DFT results

r2SCAN + Boltzmann transport predicts that CsCl-type NiAl(110) + 6.5 N/nm² (random deposition, annealed) (mean of 2 samples, 93 Å² surface cell) (remark: this method missed its lab check on pure metals; some of the deposited atoms didn't stay) has a drift-momentum loss fraction 1 − p on electron scattering (specular = 0) of 0.888, a dρ/d(1/t) per surface in the thick-film limit, averaged over transport directions of 12.30 μΩ cm nm, a Δρ·d per surface, thick-film limit, I ∥ [001] of 9.20 μΩ cm nm and a Δρ·d per surface, thick-film limit, I ∥ [1-10] of 15.40 μΩ cm nm.